Computed values

* HfIr4Al3 intermetallic (P4/mmm): r2SCAN meta-GGA DOS near E_F (about ±0.4 eV) 0.261 states/eV per atom
* MnGa5 intermetallic (I4/mcm), substitutional Ge impurity at the Ga site (9-fold site), substitution level 1/20: r2SCAN+rVV10 (remark: doubtful: it includes the strain energy of another functional's geometry) substitutional energy 0.13 eV
* NbNa3S2Se2 (Fmm2), neutral Se antisite on the Nb site, 32-atom supercell: HSE06 hybrid DFT mean outward displacement of first-shell atoms from the defect site 0.021 Å, largest host-atom relaxation distance 0.244 Å
* Cu6Ca3As3Sb2P (P31m): r2SCAN meta-GGA atomic volume 20.1 Å³/atom
* In2SiS2Se (P-1), freestanding sheet, 2 monolayers: rVV10 cleavage energy E_cl 0.47 J m⁻²
* AgSbS2 (P4mm), (100) facet, 11.0 Å thick layer: WC (remark: doubtful: it includes the strain energy of another functional's geometry) surface energy 0.20 J m⁻²
* CuInSn2 (P4/mmm), (110) surface, 11.3 Å film: DFT (PBEsol) work function Φ 4.15 eV
* Cs2AuBr7 (I4/mmm): r2SCAN meta-GGA calculated band gap 1.45 eV